Simulation summary

Q: What does r2SCAN+rVV10 give for CdTeO$_3$ (space group R$\bar{3}$)?
A: The net spin moment is 0.00 μB/atom.

Task: estimate the r2SCAN result for Fe$_4$MnTa (space group F$\bar{4}$3m).
Answer: ρ 9.79 g/cm^3, cohesive energy 5.08 eV per atom and electronic DOS g(E$_F$) 0.439 per eV per atom